B₂₇-TiB(101)/hexagonal YGa₂(101̄1) junction; r²SCAN+rVV10; work of separation 3.02 J m-2; d_min (film–substrate) 2.19 Å; work function difference (TiB minus YGa₂) -0.06 eV
cubic Dy₂O₃(110)/cubic ZnS(110) junction; r²SCAN+rVV10; work of separation 1.47 J m-2; d_min (film–substrate) 1.94 Å; interface dipole potential -2.42 eV
hexagonal SrPd₅(101̄0)/rutile IrO₂(101) junction; r²SCAN+rVV10; work of separation 2.48 J m-2; d_min (film–substrate) 2.30 Å; work function difference (SrPd₅ minus IrO₂) -2.46 eV
hexagonal Mg(0001)/orthorhombic Sb₂S₃(100) junction; r²SCAN+rVV10 (remark: this method failed a lab check: work of separation); work of separation 1.32 J m-2
cubic TiN(100)/B2 YAg(110) junction; r²SCAN+rVV10; work of separation 1.90 J m-2; d_min (film–substrate) 2.35 Å; work function difference (TiN minus YAg) -0.52 eV
N-terminated ε-TaN-type TaN(112̄1)–Ni(111) interface; r²SCAN+rVV10; work of separation 3.18 J m-2; work of adhesion (capped at twice the metal surface energy) 3.18 J m-2; Young's contact angle 73 deg; equilibrium interface separation deq 1.06 Å
orthorhombic GeS(100)/trigonal PtS₂(0001) junction; r²SCAN+rVV10; work of separation 0.34 J m-2; d_min (film–substrate) 3.14 Å; interface dipole potential -0.27 eV
IrO₂(101)–Cu(001) interface; r²SCAN+rVV10; work of separation 2.41 J m-2; work of adhesion (capped at twice the metal surface energy) 2.41 J m-2; Young's contact angle 79 deg; equilibrium interface separation deq 1.53 Å
cubic SrMg(100)/bcc Mo(100) junction; r²SCAN+rVV10; work of separation 2.54 J m-2; d_min (film–substrate) 2.76 Å; work function difference (SrMg minus Mo) -0.63 eV
tetragonal InGaAs₂(100) [zincblende (110)]/tetragonal CdSnP₂(110) junction; r²SCAN+rVV10; work of separation 1.59 J m-2; closest approach of atoms across the junction 2.34 Å; interface dipole energy 0.05 eV
tetragonal Sn(110)/trigonal Te(101̄0) junction; r²SCAN+rVV10 (remark: this method failed a lab check: work of separation); work of separation 0.68 J m-2
tetragonal MnGa(101)/tetragonal CuAl₂(110) junction; r²SCAN+rVV10; work of separation 2.31 J m-2; d_min (film–substrate) 2.54 Å; work function difference (MnGa minus CuAl₂) 0.07 eV